Simulation summary

formula, system, theory, remark, net Ru loading per cycle at T = 100 °C [atoms/nm²], net Ru loading per cycle at T = 200 °C [atoms/nm²], net Ru loading per cycle at T = 300 °C [atoms/nm²]
"thermal ALD of Ru on Ru(10-11) from RuO4, then SiH4", "doses: 10 Pa for 2 s then 100 Pa for 10 s, with 5 s purges", a mean-field microkinetic model on rev-vdW-DF2 (worse than guessing on published processes), "this model missed its lab check; no growth of Ru, with solid SiO2 favoured; that may be false, as this functional puts deposition too far uphill", 0.00, 0.00, 0.00